Simulation summary

According to rev-vdW-DF2, a neutral tellurium antisite on the selenium site (site 4 of 6) in ordered Zr0.5Ti0.5Se1.5Te0.5 in Pm (24-atom cell, from the pure elements) (remark: doubtful: it includes the strain energy of another functional's geometry) has an E_f of 0.75 eV.
According to PET-OMat-S (machine-learned potential), a neutral In-on-Nb antisite in NbMn4In in F-43m (24-atom cell, from the pure elements) has an E_f of 2.32 eV.
At the optB88-vdW level, a neutral vacant zinc site in O8 Si3 Zn2 in C2/m (26-atom cell) (remark: doubtful: the moment doesn't fit the electron count, so bands are partly filled on this k-mesh) shows a net spin magnetisation per cell of 1.091 μB and a maximum local spin moment of 0.331 μB.
According to DFT-LDA, a neutral vanadium antisite on the lithium site in Li1 N2 V1 in I-42d (40-atom cell, from the pure elements) (remark: doubtful: it includes the strain energy of another functional's geometry) has an E_f of 0.52 eV.
According to MVS, Cd1 Co1 O2 in P4/mmm has a magnetization M of 0.75 μ_B/atom.
According to r2SCAN meta-GGA, selenium substituting for bromine (next to 5 Cs and 1 Rb) in ordered Cs0.75Rb0.25Br in Cmmm (1 in 16) (remark: doubtful: two programs disagree under PBEsol) has a maximum local spin moment of 0.856 μB.
According to r2SCAN meta-GGA, carbon substituting for selenium (site 2 of 3) in Cu3 P1 Se4 in Pmn2_1 (1 in 16) has a ΔE_sub of 2.58 eV.
At the DFT-LDA level, a neutral Ba vacancy (site 2 of 2) in Ba3NbTi2O9 in P-3m1 (30-atom cell, from the pure elements) (remark: doubtful: it includes the strain energy of another functional's geometry) shows an E_f of 5.68 eV.
According to rVV10, tellurium substituting for selenium (3-fold site) in Sb8 Se3 in C2/m (1 in 9) has an electronic DOS in a window of about ±0.4 eV centered on the Fermi energy of 0.181 states/eV per atom.
At the r2SCAN meta-GGA level, ordered Mg0.25Cd0.125Hg0.625S in I-42m shows a mh* (harmonic average over directions) of 0.274 mₑ and a MgCd3S4–MgHg3S4 mixing energy (P-4m2 endmembers as reference) of 1.276 meV/atom.
At the DFT-LDA level, Mg1 Rh4 Sb2 Y1 in R-3m shows an electronic DOS in a window of about ±0.2 eV centered on the Fermi energy of 0.578 states/eV per atom.
At the HSE06 hybrid DFT level, a (10-10) slab of Cu3 Ni6 Sb1 Sn2 in P-3m1 (7.2 Å film) shows a vacuum work function of 4.63 eV.
At the DFT (PBEsol) level, a neutral vacant zirconium site in ordered Hf0.5Zr0.5O2 in I4_1/amd (24-atom cell, from the pure elements) (remark: doubtful) shows an E_f of 16.20 eV.
At the rMS-RPBEl level, a (100) slab of Ba1 F4 H2 O2 Te1 in Pmn2_1 (16.4 Å film) shows a conduction band minimum below the vacuum level of 1.56 eV.
According to DFT (PBEsol), a (100) slab of Ca1 Mn1 Sb2 in P4/nmm (6.4 Å film) (remark: not the ground state) has an electronic DOS in a window of about ±0.2 eV centered on the Fermi energy of 0.558 states/eV per atom, a spin polarization near the Fermi level of -14.79 % and a maximum local spin moment of 2.410 μB.
At the WC level, a 2D slab of Ge5 S6 Sn1 (remark: doubtful: it includes the strain energy of another functional's geometry) shows a formation energy per atom of -0.25 eV atom⁻¹.
According to HSE06 hybrid DFT, O substituting for F (5-fold site) in Fr4TlF5 in I4 (1 in 15) has a calculated widest gap in the density of states around EF of 2.821 eV, a calculated electronic gap between occupied and empty levels of 2.531 eV, a net spin magnetisation per cell of 1 μB and a maximum local spin moment of 0.606 μB.
At the EV93 level, a (100) slab of Hg2 O3 Zn1 in Cmc2_1 (5.3 Å film) shows an IP of 4.63 eV.
At the r2SCAN meta-GGA level, a (10-10) slab of Cr1 Rh5 in P-62m (16.0 Å film) shows an electronic DOS in a window of about ±0.2 eV centered on the Fermi energy of 1.329 states/eV per atom.
According to HISS, a (11-20) slab of Mg4 Pt1 Si2 in R-3m (4.4 Å film) has a vacuum work function of 3.67 eV.
Experiment gives undoped Ba2 Bi1 In1 Se5 (Cmc21) an optical gap of 1.4 eV (powder, 298 K, diffuse reflectance). According to DFT (PBEsol), titanium substituting for bismuth in Ba2 Bi1 In1 Se5 in Cmc2_1 (25% Ti) (remark: doubtful: the moment doesn't fit the electron count, so bands are partly filled on this k-mesh) has a calculated widest gap in the density of states around EF of 1.051 eV and a calculated electronic gap between occupied and empty levels of 0.000 eV.
According to r2SCAN meta-GGA, manganese substituting for chromium in Cr1 Ga1 Ta1 in C2/m (1 in 12) has an electronic DOS in a window of about ±0.4 eV centered on the Fermi energy of 0.691 states/eV per atom.
According to mBEEF, nitrogen substituting for oxygen (4-fold site) in Ba3 Br2 Fe2 O5 in I2_13 (1 in 10) (remark: not the ground state) has a net spin magnetisation per cell of 19 μB and a maximum local spin moment of 4.022 μB.
According to r2SCAN meta-GGA, rhenium substituting for sulfur (site 1 of 3) in S8 V5 in C2/m (1 in 16) (remark: doubtful) has an a-axis length of 11.18 angstrom, a cell parameter along the b axis of 7.018 angstrom, a unit cell dimension c of 7.921 angstrom, a mean distance between the dopant and its 4 nearest neighbours of 2.438 angstrom and a relative change in volume per atom of 1.660 %.
According to HSE06 hybrid DFT, a 2D slab of Ag2 Br6 Cr1 in R-3 (1 layer) has a magnetization M of 0.22 μ_B/atom.
At the r2SCAN meta-GGA level, the (001) surface of Hf2Ta2C3 in C2/m (10.6 Å film) shows a vacuum work function of 3.91 eV.
At the HISS level, a (11-20) slab of As4 Ga4 In1 N1 in R3m (3.9 Å film) shows an IP of 6.06 eV.
According to HSE06 hybrid DFT, a neutral vacant tantalum site (site 1 of 3) in Cr1 Ta5 in Cmmm (24-atom cell, Ta-rich) (remark: doubtful: it includes the strain energy of another functional's geometry) has an E_f of 4.34 eV.
At the r2SCAN meta-GGA level, nitrogen substituting for phosphorus in ordered MgSnP0.5As1.5 in C2 (1 in 4) shows an a-axis length of 12.98 angstrom, a cell parameter along the b axis of 6.018 angstrom, a unit cell dimension c of 5.958 angstrom, a mean distance between the dopant and its 4 nearest neighbours of 2.157 angstrom and a relative change in volume per atom of -3.660 %.
At the DFT (PBEsol) level, ordered Sn0.5Ge0.5Si2N4 in Pm shows an empirically estimated Vickers hardness of 12.42 GPa, a polycrystalline longitudinal elastic wave velocity vl of 8.554 km/s, a speed of sound (shear waves, polycrystal) of 4.416 km/s and a Debye temperature from elastic constants of 648.5 K.
According to DFT-LDA, a (10-10) slab of Ag1 Cl3 Mg1 in P-31m (17.0 Å film) (remark: doubtful: it includes the strain energy of another functional's geometry) has a surface energy per unit area of 0.46 J m⁻².
At the PET-MAD-S 1.6 (machine-learned potential) level, a (110) slab of C5 Hf4 V1 in I4/mmm (9.1 Å film) shows a surface energy per unit area of 1.63 J m⁻².